Formula; Case; Theory; Remark; Binding energy (positive if bound) relative to interstitial H 9.5 Å into the Si0.75Ge0.25 (Fermi level at the VBM of Si0.75Ge0.25) [eV]; Binding energy (positive if bound) relative to interstitial H 9.5 Å into the Si0.75Ge0.25 (Fermi level at mid-gap of Si0.75Ge0.25) [eV]; Binding energy (positive if bound) relative to interstitial H 9.5 Å into the Si0.75Ge0.25 (Fermi level at the CBM of Si0.75Ge0.25) [eV]
Si dangling bond (backed by two Si and one Ge) with added H near the interface of nitrided SiO2 on Si0.75Ge0.25(110) strained to Si; 0.7 Å deep in Si0.75Ge0.25, measured from interface 1; HSE06; "one site in one model; a lower structure may be missing; this method missed its lab check"; 2.21; 2.66; 2.10